Computed values

Crystal & Symmetry & Case & Theory & Remark & Smallest-magnitude principal component of A(²⁷Al) [MHz] & Aluminum-27 A-tensor principal value ranked second by magnitude [MHz] & Largest-magnitude principal component of A(²⁷Al) [MHz] \\
\hline
α-aluminum oxide & R$\bar{3}$c & Al-site Hf adjacent to Al-site Si, charge -1, spin 1/2, about C3 symmetry, nucleus: Al with 6 O at 1.84 to 1.99 Å, 3.23 Å from the atom with the most spin, mean of 3 alike & HSE06 hybrid DFT & this charge is never the stable one; the isotropic part lacks core polarization & -2.74 & -4.30 & -4.41 \\
wurtzite aluminum nitride & - & Al-site Hf, charge -1, spin 1, about Cs symmetry, nucleus: Al with 4 N at 1.87 to 1.91 Å, 5.35 Å from the atom with the most spin, mean of 2 alike & HSE06 hybrid DFT & the ground state is unsure; the isotropic part lacks core polarization & 10.9 & 10.9 & 12.6 \\